DFT results

Formula  Symmetry  Case  Functional  Remark  Result
C-type yttrium oxide  -  hydrogen interstitial (H_i), net spin 0 μB at charge +1 and 1 μB at charge 0  DD-r2SCAN  one charge is never the lowest (negative U); from an extrapolated curve; such barriers missed their lab check, and real ones can be far lower  classical capture barrier from the configuration-coordinate curves (electron capture at charge +1) 0.02 eV; Marcus capture barrier (electron capture at charge +1) 0.02 eV
P-substituted In2O3 (Ia-3, 3.12% of In atoms replaced, dopant density 9.5×10²⁰ cm⁻³)  -  periodic array of neutral dopants, site beside 6 O, at the undoped r2SCAN lattice, site symmetry 2, no spin-orbit coupling  r²SCAN  the same calculation in HSE06 missed its lab check  Fermi level above the valence band edge 3.241 eV; rise of the absorption edge 1.618 eV; optical effective mass of the electrons 0.472 m_e; unscreened plasma energy 2.36 eV
alpha-alumina  R-3c  tungsten on the aluminum site (WAl), net spin 1 μB at charge +2 and 2 μB at charge +1  DD-r2SCAN  a lower state was found; such values missed their lab check  emission width at 0 K (electron capture at charge +2) 0.78 eV; emission width at 0 K (hole capture at charge +1) 0.73 eV
As dangling bond (backed by two Ga and one As) with added F near the interface of Al2O3 on As-terminated GaAs(001)  -  1.2 Å into the GaAs from interface 2, the lower As-terminated (001) face of GaAs against Al2O3  HSE  one site in one model; a metastable level; a lower structure may be missing; the passivant doesn't stay bonded at the defect; the defect moves or rebonds away from this site; this method missed its lab check  transition level above valence band of GaAs (0/-1) 0.66 eV